Co2 Ge2 Sr1 [I4/mmm] by r2SCAN meta-GGA => density of states within about 0.2 eV of the Fermi energy 0.359 states/eV per atom, free-carrier plasma energy averaged over all directions 3.452 eV, basal-plane Drude plasma energy ħω_p 3.061 eV, unscreened plasma frequency along c 4.125 eV, directionally averaged resistivity–mean free path product 21.41 10⁻¹⁶ Ω m², resistivity–mean free path product in the basal plane 23.77 10⁻¹⁶ Ω m²
Rh1 Sc2 Zn1 [Fm-3m] by LAK => density of states within about 0.2 eV of the Fermi energy 0.529 states/eV per atom, average v_F 5.943 10⁵ m/s
Al1 Cu1 Hf1 Ir1 [F-43m] by HSE06 hybrid DFT => density of states within about 0.2 eV of the Fermi energy 0.518 states/eV per atom, average v_F 4.852 10⁵ m/s, Hill-averaged shear modulus G_H 44.35 GPa, isotropic Young's modulus in the Voigt–Reuss–Hill (VRH) scheme 123.1 GPa, elastic stiffness c11 220.8 GPa, elastic stiffness c12 163.7 GPa
La1 Sr1 [P4/nmm], at the lattice parameters of CaLa by HSE06 hybrid DFT => density of states within about 0.2 eV of the Fermi energy 0.907 states/eV per atom
ordered Sn0.375Ge0.625 [Cm], biaxial ε_∥ = +2%, (001) plane by rSCAN => density of states within about 0.2 eV of the Fermi energy 0.048 states/eV per atom
Cu2 Ni1 [I4/mmm], at the lattice parameters of PdCu2 by DFT-LDA => density of states within about 0.2 eV of the Fermi energy 0.555 states/eV per atom, average v_F 4.431 10⁵ m/s
TiS [P-62m] by HISS => density of states within about 0.2 eV of the Fermi energy 0.278 states/eV per atom
Nb1 Ru2 Zr1 [Fm-3m] by r2SCAN meta-GGA => density of states within about 0.2 eV of the Fermi energy 0.844 states/eV per atom, average v_F 3.709 10⁵ m/s, free-carrier plasma energy averaged over all directions 4.833 eV, directionally averaged resistivity–mean free path product 10.74 10⁻¹⁶ Ω m²
Ni1 Pt1 Se4 [C2/m], at the lattice parameters of PtNiS4 by rVV10 => density of states within about 0.2 eV of the Fermi energy 0.460 states/eV per atom
TaNi2Al [Fm-3m], -0.5% biaxial strain in the (001) plane by HSE06 hybrid DFT => density of states within about 0.2 eV of the Fermi energy 0.363 states/eV per atom, average v_F 5.300 10⁵ m/s, ΔE vs. the undeformed cell 0.317 meV/atom, ⟨σ_∥⟩ (tension positive) -0.824 GPa
Au1 Co1 N1 Sr2 [P4/mmm] by r²SCAN-L => density of states within about 0.2 eV of the Fermi energy 0.457 states/eV per atom
ordered Zr0.5Hf0.5S1.5Te0.5 [P3m1], biaxial ε_∥ = -0.5%, (0001) plane by rSCAN => density of states within about 0.2 eV of the Fermi energy 0.231 states/eV per atom